First-principles data

formula & symmetry & functional & remark & highest phonon wavenumber at q = 0 (without LO–TO splitting) [cm^-1] \\
\hline
Mn$_{3}$As$_{2}$O$_{8}$ & P-1, #2 & MACE-MPA-0 (machine-learned potential) & not the ground state; without LO-TO splitting & 794 \\
TiZr$_{7}$ & Immm, #71 & MACE-MPA-0 (machine-learned potential) & without LO-TO splitting & 140 \\